* SiOCH model surface of methylated a-SiO₂ (2.8 Si-CH₃/nm², 1.4 OH/nm²), reaction O-H* + SiCl4 → O-SiCl3* + HCl, 1.45 nm² surface unit cell, gas-phase pressure of 10 Pa: transition-state theory on optB88-vdW//r2SCAN+rVV10 (remark: r2SCAN+rVV10 missed its lab check on sticking probabilities; one patch of a glass that a learned potential made; the slab may have a lower form) log10 of the site-normalised net rate (s⁻¹) at 150 °C, parallel reactions not considered -5.7, log10 of the site-normalised net rate (s⁻¹) at 250 °C, parallel reactions not considered -4.7, log10 of the site-normalised net rate (s⁻¹) at 350 °C, parallel reactions not considered -4.0, log10 of the site-normalised net rate (s⁻¹) at 450 °C, parallel reactions not considered -3.5
* amorphous In-Zn-O with In:Zn = 1:2, Zn atom (bonded to 3 O and 1 H; to 3 O without the defect; 1.82 Å from the defect) at interstitial H (charge -1; as H on metal; nearest metals Zn at 1.7 Å, Zn at 1.8 Å, In at 2.1 Å, Zn at 3.1 Å and Zn at 3.7 Å): r2SCAN meta-GGA (remark: such values missed their lab check; a learned potential made the glass; usually not the lowest form at this charge) ⁶⁷Zn quadrupolar coupling constant C_Q 31.5 MHz, quadrupolar asymmetry parameter ηQ 0.23
* gaseous InCl(NEt2)⁻, singlet, anion of: chloro(diethylamido)indium: ωB97X-D3(BJ) distance between In and Cl 2.569 angstrom, distance between In and N 2.141 angstrom, Cl–In–N valence angle 94 °
* BH₃* → BH₂* + H* on Cu(111): RPBE//rev-vdW-DF2 ETS − EIS, with the adsorbed reactant as initial state 0.60 eV, transition-state energy relative to the gas-phase reactant -0.26 eV